| Compound | Symmetry | System | Theory | Remark | Result |
|---|---|---|---|---|---|
| the product complex of the gas-phase abstraction Al(CH3CH(CH3)O)(CH3)2 + NH2 → Al(CH3C(CH3)O)(CH3)2 + NH3 | - | doublet | ωB97M-V//ωB97X-D3(BJ) | not checked against measurements | enthalpy minus the summed enthalpies of the isolated reactants, all at 298 K -166.7 kJ mol⁻¹ |
| amorphous oxide of In and Ga in the atomic ratio 2:1 | - | H atom (neighbours Ga at 1.65 Å (which has 4 O), In at 2.18 Å (5 O); nearest O at 2.38 and 2.54 Å) at an O vacancy holding one H (charge +1; as H on metal; the missing O was bonded to 1 In and 2 Ga; nearest metals In at 1.6 Å, Ga at 1.9 Å, Ga at 3.2 Å, In at 3.2 Å and Ga at 3.3 Å) | HSE06 on r2SCAN geometries | such values missed their lab check, which had only other elements; a learned potential made the glass; includes a lasting rearrangement of the glass | ²H QCC (C_Q) 0.054 MHz; quadrupolar asymmetry 0.40 |
| SiO₂(101) (α-cristobalite, 4.9 single silanols/nm²) | - | band of the Mo-O stretch of O bonded to Mo and Si (mixed with the Si-O stretch of O bonded to Mo and Si; one mode per cell) at the reacting site after the step O-MoCl4* + AlMe3 → O-MoMeCl3* + AlMe2Cl (earlier: MoCl5 binds at O-H and loses Cl as HCl), cell covering 1.6 square nanometres | r2SCAN+rVV10 | not checked against measurements; the product may have lower forms | surface-normal component of the infrared intensity per cell 400 km/mol |
| argutite (GeO₂) | - | technetium on the germanium site (Tc_Ge), charge +2, spin 1/2, about D2h symmetry, nucleus: Ge with 6 O at 1.84 to 1.92 Å, 2.96 Å from the atom with the most spin, mean of 2 alike | hybrid DFT (HSE06) | the isotropic part lacks core polarization | ⁷³Ge isotropic HF parameter a -31.9 MHz; anisotropic ⁷³Ge hyperfine coupling constant b (A∥ = a + 2b) -1.29 MHz |
| GaAs | - | interstitial cobalt atom (Coᵢ), charge +1, spin 1, about Td symmetry, nucleus: Ga with 4 As at 2.41 to 2.49 Å and 1 Co at 2.57 Å, 2.57 Å from the atom with the most spin, mean of 4 alike | DD-PBE0 on HSE06 geometries | the isotropic part lacks core polarization | ⁶⁹Ga isotropic hyperfine coupling -4.12 MHz; anisotropic part (A∥ − a_iso)/2 of the ⁶⁹Ga hyperfine interaction -1.35 MHz |
| TiTaN2 | I41/amd | Pd migration by the interstitial mechanism, an ordered alloy | RPBE on r2SCAN geometries | not checked against measurements | migration barrier Em (∥ [010]) 0.72 eV; 3D migration barrier 0.87 eV; dissolution energy of Pd at the rate-limiting saddle point (reference: bulk palladium) 9.10 eV |
| Co₂Si | Pnma | random vacancies on the Si sublattice, 36% of Si sites or 12.0 defects per 100 total sites, initial magnetic moments parallel | LDA on PBEsol geometries | any ferromagnetism of this host is weak, and may not be real; the lattice partly rebuilt itself on relaxing; a cell changed shape, which a film might not allow; not fully relaxed | N(EF) 1.1 states/(eV atom) |
| 8-formula-unit SrTiO₃ perovskite supercell with 2 Bi substituted for Sr and 2 Sc for Ti | - | one SQS, stress-free, space group Cc, pseudocubic axes a ≤ b ≤ c, single domain at 0 K and fixed strain | DFT-PBEsol | the same calculation in r2SCAN+rVV10 missed its lab check; the cell is polar, so this may be a frozen ferroelectric's response; omits the quantum motion that keeps real SrTiO3 non-polar | min. principal dielectric constant (static) 34.1; middle eigenvalue of ε_static 52.1; largest principal zero-frequency dielectric constant 83.5 |
| β-Si₃N₄ | - | vacancy–phosphorus complex (V_N–P_Si), 3-fold Si-coordinated N site, mean distance 1.74 Å, total magnetic moment 0 μB for q = -2 and 1 μB for q = -3 | DFT (r2SCAN) | it has rearranged away from the named sites; such values missed their lab check | emission bandwidth at 0 K for hole capture by a center of charge -3 0.41 eV |
| monoclinic ZrO2 | P21/c | Os on Zr's site, charge +2, spin 1, about C1 symmetry, nucleus: O with 1 Os at 2.02 Å and 3 Zr at 2.24 to 2.39 Å, 2.02 Å from the atom with the most spin | hybrid DFT (HSE06) | - | atomic p spin population ρp (PAW sphere) 0.057 electrons |
| glassy GeS₂ | - | one CH4 molecule, at rest in the lowest-energy site of one cell, centered 3.81 Å from the nearest atom of the pristine glass, shortest contact H–S 3.12 Å | r2SCAN+rVV10 | a learned potential made the glass | Bader charge q_mol of the molecule -0.01 e; greatest distance between bonded atoms of the molecule 1.093 Å; maximum displacement d_max of any glass atom 0.05 Å; glass-network distortion energy ΔE_dist 0.00 eV |
| Si | - | germanium–gold complex (Ge_Si–Au_Si), total spin moment of 2 μB in the +1 charge state and 3 μB in the 0 charge state | DFT (r2SCAN) | the spin is unsure | ΔQ in the one-dimensional configuration coordinate diagram (+1/0) 1.13 amu^½ Å; ΔR_max between charge states +1 and 0 0.06 Å |
| HfZrO4 | Pc | La on Zr's site next to W on Hf's site, polar orthorhombic phase, Hf and Zr in alternate (001) planes, charge 0, spin 1/2, about C1 symmetry, nucleus: O with 1 W at 1.94 Å, 1 Zr at 2.24 Å and 1 Hf at 2.25 Å, 1.94 Å from the atom with the most spin | r2SCAN on HSE06 geometries | in a test radical the isotropic part was over 25% off the all-electron value | ¹⁷O A_iso -5.12 MHz; anisotropic ¹⁷O hyperfine coupling constant b (A∥ = a + 2b) -8.81 MHz |
| HfO₂ | Pca2₁ | nitrogen on the oxygen site (N_O), 4-fold Hf-coordinated O site, mean distance 2.18 Å, total magnetic moment 0 μB for q = +7 and 1 μB for q = +6 | HISS | it has rearranged away from the named sites; a lower electronic state was found; one charge is never the lowest (negative U); an unsure charge correction; one vibration describes it poorly; a lower structure may be missing; such values missed their lab check | Huang–Rhys factor in charge state +7, starting from the geometry of charge state +6 54; ħω_eff, charge state q = +7, along the +7/+6 configuration coordinate 57 meV; Huang–Rhys factor in charge state +6, starting from the geometry of charge state +7 160; ħω_eff, charge state q = +6, along the +7/+6 configuration coordinate 25 meV |
| loss of H⁺ from [Pt(HSO₄)(H₂O)₃]⁺ to give [Pt(SO₄)(H₂O)₃] in water | - | ligand, in any protonation state: sulfate | ωB97M-V/SMD//B3LYP-D4 with 12 explicit outer waters plus a DLPNO-CCSD(T) correction found without them | the same calculation in ωB97M-V/SMD missed its lab check; the method's mean absolute error on like measurements is 1.9 log units | pKa (25 °C) -4.9 |
| ZrSiO₄ | I4₁/amd | interstitial cobalt atom (Coᵢ) | DFT (r2SCAN) | a lower state may be missing | on-site magnetic moment of Co in the 0 charge state, integrated over the PAW sphere 1.24 Bohr magnetons |
| α-Al₂O₃ | - | mercury on the aluminum site (Hg_Al), charge 0, spin 1/2, about C1 symmetry, nucleus: Al with 6 O at 1.84 to 1.97 Å, 1.89 Å from the atom with the most spin | hybrid DFT (HSE06) | - | aluminum-27 nuclear quadrupole coupling eQV_zz/h -3.01 MHz; η_EFG 0.43; local spin population from Voronoi analysis -0.003 electrons; s-projected spin magnetization within the atom's PAW sphere -0.001 electrons; atomic p spin population ρp (PAW sphere) -0.001 electrons; integrated d spin density inside the atomic PAW sphere -0.001 electrons |
| AlHI₂ adsorbate on Ni₂Al₃(101̄1), Al-terminated | - | - | r2SCAN+rVV10//rev-vdW-DF2 | the same calculation in rev-vdW-DF2 missed its lab check on binding energies | free energy of adsorption with harmonic vibrational contributions at 200 °C and 10 Pa -1.48 eV; free energy of adsorption with harmonic vibrational contributions at 300 °C and 10 Pa -1.22 eV; free energy of adsorption with harmonic vibrational contributions at 400 °C and 10 Pa -0.95 eV |
| 4H-SiC | - | beryllium on the carbon site (Be_C), 4H polytype, charge -1, spin 1/2, on the quasi-cubic site of C, about Cs symmetry, nucleus: Si with 3 C at 1.88 to 1.92 Å and 1 Be at 2.02 Å, 2.02 Å from the atom with the most spin, mean of 2 alike | hybrid DFT (HSE06) | - | local spin population from Voronoi analysis 0.159 electrons; s-projected spin magnetization within the atom's PAW sphere 0.019 electrons; atomic p spin population ρp (PAW sphere) 0.084 electrons; integrated d spin density inside the atomic PAW sphere 0.010 electrons |
| amorphous oxide of In and Zn in the atomic ratio 1:2 | - | Zn atom (bonded to 4 O at 1.90 to 2.05 Å), quenched, defect-free, sample ID 6 | HSE06 on r2SCAN geometries | such values missed their lab check; a learned potential made the glass | nuclear quadrupole coupling constant C_Q of ⁶⁷Zn -21.0 MHz |
| wurtzite ZnO alloyed with Na and Sc at 8.33% and 8.33% of the cation sites, respectively | - | zero stress, single Zn₄₀Na₄Sc₄O₄₈ SQS, monodomain state | hybrid DFT (HSE06) | not checked against measurements | e33 1.25 C/m2; e31 -0.54 C/m2; e15 -0.38 C/m2; effective thin-film piezoelectric coefficient e31,f -1.25 C/m2 |
| the reaction NbF5* → NbF4* + F* on Si-terminated NbSi2(10-12) precovered with 13.7 Si per nm² | - | 1.53 nm² cell | rev-vdW-DF2 | this method missed its lab check on clean surfaces' barriers; a ligand has nearly left the adsorbed molecule; the layer has a lower arrangement that the search missed | activation barrier relative to the adsorbed reactant 0.03 eV |
| homogeneous gas-phase protolytic reaction between AlF₃ and CH₃CH₂OH producing Al(CH₃CH₂O)F₂ and HF | - | - | ωB97X-D3(BJ) | - | reaction entropy change ΔS at 298 K and a pressure of 1 bar -2.7 J/(mol K); zero-point energy difference (products minus reactants) -6.0 kJ mol⁻¹ |
| anatase-type TiO₂ with a clean exposed (101) plane | - | ordered monolayer of the carboxylic acid C13H23F3O2 (R-COOH → RCOO* + H*, R = 12,12,12-trifluorododecyl, H* on a surface anion) | optB88-vdW on rev-vdW-DF2 geometries | not checked against measurements; a small difference, which magnifies errors; at one density or more, protons moved, so the layer isn't quite the equation's product | ΔE_rxn per additional molecule for a coverage change from 3.45 to 3.88 nm⁻² (exothermic if negative) -2.8 eV |
| WC | P-6m2 | Sc migration by the vacancy mechanism, on W's site, paired with a vacancy of W | DFT (r2SCAN) | not checked against measurements; activation energies built on it missed their lab check | migration barrier within the (001) plane 3.86 eV; upper-bound activation energy for migration in three dimensions 4.03 eV; highest saddle-point energy for solute jumps, relative to the most stable solute–vacancy pair 1.41 eV |
| AlN | - | lithium–lithium complex (Li_Al–Li_Al), charge -1, spin 1/2, about C1 symmetry, nucleus: Li with 4 N at 1.88 to 2.03 Å, part of the defect, 1.95 Å from the atom with the most spin | DD-PBE0 on HSE06 geometries | the ground state is unsure | isotropic hyperfine constant a(⁷Li) -4.95 MHz; anisotropic ⁷Li hyperfine constant b (A∥ = a + 2b) -2.44 MHz; CQ(⁷Li) 0.39 MHz; local spin population from Voronoi analysis 0.045 electrons |
| cleavage of the Si–Ge bond by aqueous F⁻ in the SiH₂F-GeH₃ cluster model of SiGe | - | microsolvated by 3 extra waters, 1 mol/L etchant, associative route | PBE0-D3(BJ)/SMD//B3LYP-D4 | this method missed its lab check; the change with temperature is unreliable; ωB97M-V's barriers for Ge and SiGe are far above those from measured etch rates | lg(k/s⁻¹) per bond from Eyring theory at 80 °C and c(etchant) = 1 mol/L 5.4 |
| a-In–Ga–Zn–O with cation ratio In:Ga:Zn = 1:4:1 | - | Ga atom (with a share of the trapped electrons; neighbours O at 1.85, 1.91 and 2.02 Å; nearest metal In at 2.67 Å; 1.52 Å from the defect) at an O vacancy (charge 0; the missing O was bonded to 1 In, 1 Ga and 1 Zn; nearest metals Ga at 1.5 Å, In at 1.6 Å, Zn at 2.2 Å, Ga at 3.3 Å and Ga at 3.6 Å) | HSE06 on r2SCAN geometries | such values missed their lab check; a learned potential made the glass | NQCC C_Q for Ga-71 28.8 MHz; quadrupolar asymmetry 0.77 |
| a-In–Ga–Zn–O with cation ratio In:Ga:Zn = 4:1:1 | - | O atom (bonded to 2 In and 1 Ga; 2.68 Å from the defect) at interstitial H (charge -1; as a hydroxyl; nearest metals In at 2.4 Å, Ga at 2.5 Å, In at 2.5 Å, In at 2.6 Å and Zn at 2.7 Å) | DFT (r2SCAN) | such values missed their lab check; a learned potential made the glass; it may ionize in a larger cell; metals trap two of the electrons, and in HSE06 such forms are almost never as stable as charge +1; includes a lasting rearrangement of the glass | oxygen-17 quadrupolar coupling C_Q 4.18 MHz; quadrupolar asymmetry 0.26 |
| thermal ALD of Ru on Ru(10-11) from Ru(acac)2(CO)2, then N2H4 | - | doses: 10 Pa for 2 s then 100 Pa for 10 s, with 5 s purges, acac: acetylacetonate | a mean-field microkinetic model on rev-vdW-DF2 (worse than guessing on published processes) | this model missed its lab check; the precursor already loosens a ligand as it lands; the model has no sink for the precursor's carbon, so any that stays limits growth; self-limited growth | net growth per cycle of ruthenium at a deposition temperature of 400 °C 2.0 atoms/nm² |
| pristine (010) facet of β-phase Ga₂O₃ | - | surface O atom (bonded to 3 Ga; 0.1 Å above the adsorbate-free surface's top heavy atom) beside intact adsorbed acetylacetone (enol), θ = 0.73 nm⁻² | HSE06 ΔSCF on r2SCAN+rVV10 geometries | its lab check passed, but had no case like this; the surface is metastable, as it has a lower form; at best metastable, as a reacted form is lower; a bond of the surface opens | O 1s BE (vs. E_vac of the adsorbate-free surface, one-point calibration to experiment) 536.38 eV; O 1s binding energy shift relative to the substrate peak 0.09 eV |
| the reaction Mo((CH3)3CN)2(N(CH3)2)2* → Mo((CH3)3CN)(N(CH3)2)2* + (CH3)3CN* on Mo(321) precovered with 7.8 H per nm² | - | 1.67 nm² cell | RPBE//rev-vdW-DF2 | - | energy of the activated complex relative to the reactant in the gas phase 0.24 eV |